When CuHg2AlS4 (space group I-4) is calculated with r²SCAN, the specific isochoric heat capacity c<sub>v</sub> at T = 298 K is 0.291 J/g·K.
When MgMnTeO6 (space group P312) is calculated with r²SCAN+U, the specific isochoric heat capacity c<sub>v</sub> at T = 298 K is 0.519 J/g·K.
We ran r²SCAN+U on Mn<sub>3</sub>Cr<sub>4</sub>CmO<sub>12</sub> (space group Im-3, cubic) and found that its specific isochoric heat capacity c<sub>v</sub> at T = 298 K is 0.453 J/g·K.
When ordered W<sub>0.5</sub>Mo<sub>0.5</sub>S<sub>2</sub> (space group P-6m2, hexagonal) is calculated with r²SCAN+rVV10, the specific isochoric heat capacity c<sub>v</sub> at T = 298 K is 0.307 J/g·K.
We ran r²SCAN+rVV10 on SrLaCuTe<sub>2</sub>Se (space group Cmcm, orthorhombic) and found that its specific isochoric heat capacity c<sub>v</sub> at T = 298 K is 0.234 J/g·K.
When Sr<sub>3</sub>O<sub>2</sub>(SO<sub>4</sub>) (space group Cmc2<sub>1</sub>, orthorhombic) is calculated with r²SCAN, the specific isochoric heat capacity c<sub>v</sub> at T = 298 K is 0.479 J/g·K.
We ran r²SCAN+rVV10 on CaBi<sub>2</sub>Te<sub>4</sub> (space group R-3m, rhombohedral) and found that its specific isochoric heat capacity c<sub>v</sub> at T = 298 K is 0.177 J/g·K.
When KPuO2(CO3) (space group P63/mmc) is calculated with r²SCAN, the specific isochoric heat capacity c<sub>v</sub> at T = 298 K is 0.373 J/g·K.
When AgCoF<sub>5</sub> (space group C2/c, monoclinic) is calculated with r²SCAN+U, the specific isochoric heat capacity c<sub>v</sub> at T = 298 K is 0.569 J/g·K.
When SrRhTeO<sub>6</sub> (space group P312, trigonal) is calculated with r²SCAN, the specific isochoric heat capacity c<sub>v</sub> at T = 298 K is 0.404 J/g·K.
When K2NiAs2 (space group Cmcm) is calculated with r²SCAN+rVV10, the specific isochoric heat capacity c<sub>v</sub> at T = 298 K is 0.416 J/g·K.
We ran r²SCAN on TlBe<sub>2</sub>(BO<sub>3</sub>)F<sub>2</sub> (space group R32, rhombohedral) and found that its specific isochoric heat capacity c<sub>v</sub> at T = 298 K is 0.441 J/g·K.